Calculated properties

Calculations on Co3NiGe2Si2 (Pm) with PBE yield a calculated band gap of 0.0 eV.
With revPBE, we obtain for δ-WC (using the WN cell parameters) a density of states within about 0.2 eV of the Fermi level of 0.127 states/eV per atom.
Calculations on rock salt MgSe (Fm-3m) (-1.2% isotropic strain within the (111) plane) with PBEsol yield a lattice constant a of 5.417 Å, a density of 4.316 g/cm³, a mean distance to the nearest neighbour of 2.709 Å, a shortest distance from Se to its first shell of neighbours of 2.709 Å, a longest distance from Se to its first shell of neighbours of 2.709 Å and a strain normal to the (111) plane of 0.718 %. Experimentally, unstrained MgSe (rock salt, Fm-3m) has a density of 4.21 g/cm³. Experimentally, unstrained MgSe (rock-salt, Fm-3m) has a = 5.45 Å (298 K).
With r2SCAN, we obtain for a two-dimensional structure of O3I an electron affinity of 6.2 eV.
Calculations on ordered VSe0.25Te1.75 (P3m1) with optB88-vdW yield a density of states within about 0.4 eV of the Fermi level of 0.497 states/eV per atom, a spin polarisation near the Fermi level of -10.51 % and a largest spin moment on one atom of 1.106 μB.
With PET-OMat-S (machine-learned potential), we obtain for YLi2B2C (I4/mmm) a formation energy of -0.2 eV per atom.
With LDA, we obtain for TiSn3Se8 (P-3m1) (remark: doubtful: it includes the strain energy of another functional's geometry) a formation energy of -0.5 eV per atom.
Calculations on Ba2Hf2N3H3 (P-4m2) with PBE yield a formation energy of -0.9 eV per atom.